Q: What does r²SCAN+rVV10 give for monoclinic (P21/c) HfO2 with Zr on 50% of the cation sites (stress-free, one quasi-random Hf16Zr16O64 cell) (remark: not checked against measurements)?
A: The Hill bulk modulus is 181 GPa and the Hill shear modulus is 99 GPa.